Simulation summary

B3LYP gives marcasite-type OsP2 an E_form of -0.57 eV per atom. Experimentally, OsP2 (Pnnm) has a formation enthalpy of -33 kcal/mol (298 K).
LAK gives FeGe(OH)6 (space group P1) an E_form of -1.31 eV per atom.